GGA-PBEsol predicts that the (100) surface of AlSiP3 [Pnma] (11.7 Å film) (remark: doubtful: the cells may differ in a second way, such as a distortion that only some of them made, so their differences needn't come from the stated change) has an ionization potential (IP) of 5.15 eV.

GGA-PBEsol predicts that Sr2SbBr(001) surface [I4_1/amd] (t_film = 10.0 Å) has an ionization potential (IP) of 3.80 eV.

r2SCAN+D3(BJ) predicts that a sheet of La2SeF2Cl2 [R-3m] (2 monolayers) has an ionization potential (IP) of 7.03 eV.

r2SCAN+rVV10 predicts that CuPS(010) surface [Pnma] (t_film = 5.3 Å) has an ionization potential (IP) of 5.06 eV.

HISS+SOC gives Ni2La2O5(101) surface [P4_2/m] (t_film = 8.3 Å) an ionization potential (IP) of 6.05 eV.

r2SCAN+SOC predicts that the (100) surface of CsHIF7 [P-1] (10.2 Å film) has an ionization potential (IP) of 7.75 eV.

GGA-PBEsol predicts that the (100) surface of InGa2Al3P6 [C2] (5.9 Å film) has an ionization potential (IP) of 5.66 eV.

GGA-PBEsol predicts that Ge incorporated on the In sublattice in a sheet of InSbO3 (1 in every 6 substituted) has an ionization potential (IP) of 3.09 eV.

mTASK gives gallium tantalate(100) surface [C2/m] (t_film = 18.0 Å) an ionization potential (IP) of 4.34 eV.

vdW-DF3-opt2 gives AlCsTe2(101) surface [I4/mcm] (t_film = 13.9 Å) an ionization potential (IP) of 4.67 eV.

LDA gives a sheet of NaTaBr6 [C2/m] (2 layers) an ionization potential (IP) of 7.09 eV.

HSE predicts that AuCs2H5(100) surface [I4mm] (t_film = 6.2 Å) has an ionization potential (IP) of 3.61 eV.